strontium metatantalate (SrTa2O6) [C2/m] | GGA-PBEsol | minimum optical phonon frequency ω_min at the Γ point (imaginary modes negative): 102.5 cm⁻¹ | direction-averaged optical dielectric constant: 3.894 | long-wavelength refractive index n_∞ averaged over polarisation directions: 1.973
ordered Ga0.4Al0.6P [Cm], on the lattice of Ga2Al3As5 | GGA-PBEsol | minimum optical phonon frequency ω_min at the Γ point (imaginary modes negative): 93.71 cm⁻¹ | direction-averaged optical dielectric constant: 9.802 | long-wavelength refractive index n_∞ averaged over polarisation directions: 3.131
SnZn2AuNa [I4mm], on the lattice of SrAuZn2Sn | GGA-PBEsol | minimum optical phonon frequency ω_min at the Γ point (imaginary modes negative): 19.40 cm⁻¹
InHgSc2 [Fm-3m] | SevenNet-0 (machine-learned potential) | minimum optical phonon frequency ω_min at the Γ point (imaginary modes negative): 68.39 cm⁻¹